Simulation summary

r2SCAN+rVV10 run on CoCp2 adsorbed on bare Ir(111), non-dissociative adsorption, θ = 0.98 nm⁻² (remark: partly dissociated, with a bond stretched by over 18%) finished: largest Co-C bond length change, adsorbed minus free molecule = 2.249 angstrom, largest C-H bond length change, adsorbed minus free molecule = 0.020 angstrom